Calculated properties

1. Nb9AlB17 (space group C2/m), two solute atoms near each other: HSE06 hybrid DFT average DOS within approximately ±0.4 eV of the Fermi level 0.292 states/eV per atom
2. Ta2TiC3 (space group P-3m1), neutral titanium monovacancy, 48-atom host supercell: r2SCAN+SOC average DOS within approximately ±0.4 eV of the Fermi level 0.259 states/eV per atom